compound & space group & case & functional & remark & result & measured \\
\hline
PdCuNa$_4$F$_8$ & P$\bar{1}$ & (001) in-plane biaxial strain of +2.4% & r2SCAN+D3(BJ)-ATM & - & total magnetic moment per atom 0.07 μB per atom & - \\
CrBr$_2$ & P$\bar{1}$ & (001) in-plane biaxial strain of +1% & PBE+D3(BJ) & - & total magnetic moment per atom 0.00 μB per atom & - \\
GeSi$_3$O$_8$ & C2 & under uniaxial strain of +2.4% in the [010] direction & rigid-ion Morse (force field) & - & average volume per atom 15.1 A^3/atom & - \\
GaLiNCl & R3m & with the lattice vectors of LiInNCl & PBE+D3(BJ) & without LO-TO splitting & maximum zone-center phonon frequency (no LO-TO splitting) 434 cm^-1 & - \\
NbAs$_2$ & C2/m & under uniaxial strain of -0.5% in the [100] direction & PBEsol & - & total energy per atom referenced to zero strain 0.495 meV atom⁻¹; uniaxial stress (tension positive) -1.611 GPa & - \\
ZrRuN2 & P-3m1 & - & PBE & - & formation enthalpy -0.36 eV atom⁻¹ & - \\
In2GaPAs2 & P3m1 & +3% uniaxial strain along [0001], other dimensions held & SevenNet-l3i5 (machine-learned potential) & without LO-TO splitting & maximum zone-center phonon frequency (no LO-TO splitting) 318 cm^-1 & - \\
ThGeSe & I4/mmm & - & WC & doubtful & electronic DOS in a window of about ±0.2 eV centered on the Fermi energy 0.184 states/eV per atom & - \\
AgCu2Al & P3m1 & - & PET-MAD-S 1.6 (machine-learned potential) & - & formation enthalpy -0.06 eV atom⁻¹ & - \\
gray tin (Sn) & - & - & PET-MAD-S 1.6 (machine-learned potential) & - & bulk modulus K 38 GPa & bulk modulus = 42.5 GPa (semiconducting form) \\
rutile TiO2 & P42/mnm & -1% uniaxial strain along [100] & PBEsol & without LO-TO splitting & maximum zone-center phonon frequency (no LO-TO splitting) 797 cm^-1 & unstrained TiO2 (rutile, P42/mnm): highest zone-centre phonon = 826 cm⁻¹ (single crystal, B2g mode) \\
Ni$_2$V$_2$Ta$_2$B & I$\bar{4}$m2 & - & PBE & - & total magnetic moment per atom 0.05 μB per atom & - \\
SrAlSn & P-6m2 & - & PBEsol & - & formation enthalpy -0.44 eV atom⁻¹ & - \\
Cd$_5$Mg$_3$Te$_8$ & Pm & - & PET-MAD-S 1.6+D3(BJ) (machine-learned potential) & - & bulk modulus K 39 GPa & - \\
Al$_2$AsSb & R3m & (0001) in-plane biaxial strain of -0.8% & PBE & without LO-TO splitting & maximum zone-center phonon frequency (no LO-TO splitting) 349 cm^-1 & - \\
Hf$_2$CaPbO$_6$ & P4/mmm & - & r2SCAN & - & m$_h$* (harmonic average over directions) 0.541 m_0 & - \\